protonation of adsorbed acac by CH3CH2OH* to form Hacac* and CH3CH2O* on Ru(0001), Hacac: acetylacetone (enol), acac: acetylacetonate / rev-vdW-DF2 / transition-state O–H bond length for the bond being broken 1.15 Å / forming O-H bond distance at the TS 1.29 Å / TS imaginary mode frequency with a frozen slab (absolute value) 399 cm^-1 / net adsorbate charge at the transition state from Bader analysis -1.10 e / ZPE correction to E_a,fwd -0.13 eV
*MoO(OH)I2 → *MoO2I2 + *H over Mo(321) / rev-vdW-DF2 (remark: the barrier may be far too high, as the path may not begin at the reactant's lowest pose) / transition-state O–H bond length for the bond being broken 1.27 Å / TS imaginary mode frequency with a frozen slab (absolute value) 1369 cm^-1 / net adsorbate charge at the transition state from Bader analysis -2.09 e / ZPE correction to E_a,fwd -0.20 eV
protonation of adsorbed acac by H2O2* to form Hacac* and OOH* on Ir(111), Hacac: acetylacetone (enol), acac: acetylacetonate / rev-vdW-DF2 / transition-state O–H bond length for the bond being broken 1.23 Å / forming O-H bond distance at the TS 1.24 Å / TS imaginary mode frequency with a frozen slab (absolute value) 858 cm^-1 / net adsorbate charge at the transition state from Bader analysis -0.68 e / ZPE correction to E_a,fwd -0.08 eV